| formula | symmetry | functional | photon-energy span of the hyperbolic band [eV] | CIELAB chroma C*ab | CIELAB L* | redness (a*) | CIELAB b* | plasma energy (minimum over polarisation directions) [eV] |
|---|---|---|---|---|---|---|---|---|
| U2PtC2 | I4/mmm | DFT (r2SCAN) | 0.00 | 3 | 73.3 | -2 | 1 | 1.61 |
| ZrSc₄N₄ | I4/m | DFT (r2SCAN) | 0.00 | 19 | 60.8 | 12 | 15 | 2.57 |
| Nb₃ZrC₄ | R3̄m | DFT (r2SCAN) | 0.00 | 8 | 65.9 | 7 | 4 | 5.34 |
| Ti₄GaN₃ | P6₃/mmc | DFT (r2SCAN) | 0.00 | 12 | 84 | -1 | 12 | 1.70 |
| Bi₃CuTi₅ | P6₃/mcm | DFT (r2SCAN) | 0.00 | 7 | 74 | 0.00 | 7 | 2.12 |
| LaGaBiSb | C2221 | DFT (r2SCAN) | 0.26 | 2 | 75 | 0.00 | -2 | 0.81 |
| AlCuNi | Cmcm | DFT (r2SCAN) | 0.00 | 23 | 79.2 | 2 | 23 | 5.00 |
| Al₃Ni₄Mg | R3̄m | DFT (r2SCAN) | 0.00 | 11 | 69 | 7 | -9 | 6.14 |
| BiAu₃Sr₂ | Fmmm | DFT (r2SCAN) | 0.15 | 6 | 73 | 6 | 2 | 0.81 |
| Zn₁₆Cu₇Hf₆ | Fm3̄m | DFT (r2SCAN) | 0.00 | 1 | 80 | 1 | 0.0 | 2.56 |
| VZrN | P4/nmm | DFT (r2SCAN) | 0.00 | 1 | 71.8 | 1 | 0.0 | 4.80 |
| BiNb₃ | Pm3̄n | r2SCAN+rVV10 | 0.00 | 3 | 81 | -2 | 3 | 2.23 |
| Ca4In3Ge4 | C2/m | DFT (r2SCAN) | 0.00 | 3 | 77.7 | 1 | -2 | 2.38 |
| Al₃Y₄Li | Im3̄m | DFT (r2SCAN) | 0.00 | 4 | 78 | 3 | -1 | 3.64 |
| Pd₂Sc₇Te₂ | Imm2 | DFT (r2SCAN) | 0.00 | 9 | 69 | 7 | 6 | 0.84 |
| Ti3AlN | Pm-3m | DFT (r2SCAN) | 0.00 | 6 | 78 | -6 | 1 | 2.14 |
| Nb₃TiC₄ | Cmmm | DFT (r2SCAN) | 0.00 | 4 | 66.7 | 4 | 1 | 6.37 |
| RhNb₅ | C2/m | DFT (r2SCAN) | 0.00 | 5 | 85 | 0.00 | 5 | 4.68 |
| MoTi₃ | Cmcm | DFT (r2SCAN) | 0.00 | 5 | 78 | 3 | 4 | 3.50 |
| HoNiCu4 | P-6m2 | DFT (r2SCAN) | 0.00 | 1 | 82.2 | -1 | 0.0 | 4.08 |
| Cu5Sn2Te7 | C2 | DFT (r2SCAN) | 0.00 | 4 | 59.9 | 2 | -4 | 2.05 |
| AlTa₂C MAX phase | P6₃/mmc | DFT (r2SCAN) | 0.00 | 5 | 72.5 | 3 | 4 | 2.47 |
| AlPt₅P | P4/mmm | DFT (r2SCAN) | 0.00 | 1 | 82 | 1 | 0.0 | 2.86 |
| Heusler Co2HfSn | Fm-3m | DFT (r2SCAN) | 0.00 | 4 | 76.2 | 2 | 4 | 3.26 |